Calculated properties

| Formula | Space group | Functional | Remark | ΔH_mix relative to SnPbGe2Se4 (Pm) and SnPbGe2S4 (Pm) [meV atom⁻¹] |
|---|---|---|---|---|
| Sn2Pb2Ge4SeS7 | Cm | LDA | doubtful: it includes the strain energy of another functional's geometry | 7.967 |